Compound & Symmetry & System & Method & Remark & ω$_{max}$(Γ) [cm⁻¹] \\
\hline
W$_{2}$TaHfSi$_{2}$ & Fmm2, orthorhombic & - & DFT-PBEsol & without LO-TO splitting & 452 \\
CdCa$_{4}$Ba & P4/mmm, tetragonal & +3% biaxial strain in the (001) plane & HSEsol & without LO-TO splitting & 174 \\